Calculated properties

Compound & Case & Theory & Remark & Result \\
\hline
slab model of the monoclinic HfO$_2$ (110) surface (P21/c, free-standing, 8 cation layers) & pristine surface, (2×1) cell & r2SCAN+rVV10 & not checked against measurements & surface energy γ (mean of both faces) 1.90 J/m2; E$_{rel}$ (reference: bulk monoclinic P21/c) 561.5 meV per cation; absolute vacuum-level difference between the two surfaces 0.00 eV \\
vacuum-separated ZrO$_2$ (112) slab containing 8 cation planes and constructed from the tetragonal structure (space group P42/nmc) & indices w.r.t. 3.6×3.6×5.2 Å cell, O swapped for 2 F on both sides, 1× per side per 37 Å² & LDA on r2SCAN+rVV10 geometries & not checked against measurements; it may have no barrier to the lower form; only metastable & surface energy γ (mean of both faces, relative to the crystal and free HF and H2O at 0 K) 0.48 J/m2; excess energy over the bulk monoclinic (P21/c) polymorph and free HF and H$_2$O molecules at 0 K 194.6 meV per cation; ΔE per O → 2 F exchange vs. the bare slab (HF in, H$_2$O out, negative if favorable) -3.030 eV; absolute vacuum-level difference between the two surfaces 0.01 eV \\